DFT results

Task: estimate the vdW-DF3-opt2 result for CuAu-type NbIr.
Answer: mean density of states in a window of roughly ±0.2 eV centred on EF 0.812 states/eV per atom and Fermi-surface average of vF 6.256 10⁵ m/s

Q: What does r²SCAN give for TaMoRh8 (Cmmm) (+1% equibiaxial strain in (001))?
A: The a-axis length is 3.893 Å, the lattice constant b is 19.41 Å, the cell length c is 3.812 Å, the ρ is 12.68 g/cm^3, the mean distance to the closest neighbouring atom is 2.695 Å and the shortest center-to-vertex distance in the Rh coordination polyhedron is 2.652 Å.

Q: What does GGA-PBEsol give for platinum(II,IV) oxide (Pt3O4) (Pm-3n) (uniaxial ε_[001] = -1.5%, ε⊥ = 0) (remark: doubtful)?
A: The mean density of states in a window of roughly ±0.4 eV centred on EF is 0.645 states/eV per atom.

Q: What does r²SCAN give for Bi2Sb2STe5 (P2/m) (remark: doubtful: it includes the strain energy of another functional's geometry)?
A: The formation energy from the elements is -0.20 eV atom⁻¹.

Q: What does rVV10 give for Sn2H2Cl4 (P21/c) (+1% biaxial strain in the (001) plane)?
A: The cell volume per atom is 24.6 Å³/atom.

Task: estimate the r²SCAN result for Y2Ni2Ga3 (C2/m) (+3% shear strain between [010] and [001]).
Answer: mean distance to the closest neighbouring atom 2.555 Å, shortest center-to-vertex distance in the Ni coordination polyhedron 2.441 Å and maximum first-shell bond length around nickel 3.009 Å

Q: What does OFR2 give for LaGe3 (P6_3/mmc)?
A: The cell volume per atom is 21.2 Å³/atom.

Q: What does r²SCAN give for ZnSc2GeO6 (P4/mmm)?
A: The formation energy from the elements is -2.13 eV atom⁻¹.

Q: What does MACE-MPA-0 (machine-learned potential) give for Mg5Pd4Ni (P4/mmm) (remark: doubtful: it relaxed to a cell whose proportions differ from the given one's by over 8%)?
A: The single-crystal elastic constant C44 is 57.44 GPa, the Poisson's ratio (Voigt–Reuss–Hill average) is 0.322, the polycrystalline longitudinal elastic wave velocity vl is 4.576 km s⁻¹, the polycrystalline transverse sound velocity is 2.346 km s⁻¹ and the θD^el is 312.4 K.

Q: What does PBEsol+DMFT give for NbW2Ge2Si4 (Fmm2) (-2.25% axial strain in the [010] direction)?
A: The largest long-lived d-shell local moment in the paramagnetic state is 0.055 μB, the largest equal-time local magnetic moment of any d shell is 1.698 μB and the m*/m_band is 1.031.

Q: What does r2SCAN+D3(BJ) give for C12H4Cl4S4 (P2_1/c) (remark: doubtful)?
A: The direction-averaged hole mass mh (harmonic mean) is 5.426 m₀.

Q: What does r²SCAN give for BaNbP2 (R-3m)?
A: The mean density of states in a window of roughly ±0.2 eV centred on EF is 0.610 states/eV per atom and the Fermi-surface average of vF is 3.758 10⁵ m/s.